Calculated properties

r2SCAN run on CrPd12Cu6 (space group R-3) finished: net magnetic moment = 0.00 μB/atom
r2SCAN run on K2YF6 (space group P-62m) finished: net magnetic moment = 0.11 μB/atom
r2SCAN+rVV10 run on KCeSiS4 (space group P21) finished: net magnetic moment = 0.14 μB/atom
r2SCAN run on Mn4Co3 (space group R-3) finished: net magnetic moment = 1.87 μB/atom
r2SCAN+U+rVV10 run on RbNaCoI4 (space group P21/m) finished: net magnetic moment = 0.00 μB/atom
r2SCAN run on TaV2Au2 (space group I4/mmm) finished: net magnetic moment = 0.00 μB/atom
r2SCAN+U run on FePO4 (space group P-1) finished: net magnetic moment = 0.00 μB/atom
r2SCAN+U run on Fe5(PO4)4 (space group P-1) finished: net magnetic moment = 0.00 μB/atom
r2SCAN+rVV10 run on NaYUS4 (space group Imma) finished: net magnetic moment = 0.00 μB/atom
r2SCAN run on V2CoGa (space group Immm) finished: net magnetic moment = 0.00 μB/atom
r2SCAN run on Mg15Fe (space group P-6m2) finished: net magnetic moment = 0.00 μB/atom
r2SCAN run on Ti3VC3 (space group Cmcm) finished: net magnetic moment = 0.00 μB/atom
r2SCAN run on Cs2KMn(CN)6 (space group P21/c) finished: net magnetic moment = 0.12 μB/atom
r2SCAN run on Y5Ir2In (space group I4/mcm) finished: net magnetic moment = 0.06 μB/atom
r2SCAN+U run on Ni3Fe2V(PO4)6 (space group R3) finished: net magnetic moment = 0.14 μB/atom
r2SCAN+rVV10 run on Au(O2)F4 (space group P-1) finished: net magnetic moment = 0.14 μB/atom
r2SCAN run on Zr3V2Ga6 (space group Pmmn) finished: net magnetic moment = 0.00 μB/atom
r2SCAN run on BaSr3Ca4 (space group Immm) finished: net magnetic moment = 0.00 μB/atom
r2SCAN run on CaLaSi2 (space group Pmc21) finished: net magnetic moment = 0.12 μB/atom
r2SCAN+U run on BaCo(PO4)F (space group P212121) finished: net magnetic moment = 0.00 μB/atom
r2SCAN+rVV10 run on C10H6CoN6NaO8 (space group P-1) finished: net magnetic moment = 0.00 μB/atom
r2SCAN run on AgMn2InS4 (space group I-42m) finished: net magnetic moment = 0.00 μB/atom
r2SCAN+U run on K2NpF6 (space group Immm) finished: net magnetic moment = 0.33 μB/atom
r2SCAN run on TiTa2Se4 (space group C2/m) finished: net magnetic moment = 0.19 μB/atom
r2SCAN+rVV10 run on Rb2U3Po6 (space group C2/m) finished: net magnetic moment = 0.73 μB/atom
r2SCAN run on Ce3InS6 (space group P21212) finished: net magnetic moment = 0.10 μB/atom
r2SCAN+U run on Mo2(PO4)3 (space group P1) finished: net magnetic moment = 0.18 μB/atom
r2SCAN run on Ce4PaO10 (space group I4/mmm) finished: net magnetic moment = 0.07 μB/atom
r2SCAN+U run on Na2NiPd2O6 (space group C2/m) finished: net magnetic moment = 0.00 μB/atom
r2SCAN+rVV10 run on LaCeI4 (space group P2/m) finished: net magnetic moment = 0.00 μB/atom
r2SCAN+U run on MnCrO4 (space group C2/m) finished: net magnetic moment = 0.00 μB/atom; vs expt.: Mn0.5Cr0.5O2 (alloy, orthorhombically distorted rutile, CaCl2 type, Pnnm): saturation moment per atom = 0.107 μB
r2SCAN+rVV10 run on Ba8AgO2 (space group C2/c) finished: net magnetic moment = 0.07 μB/atom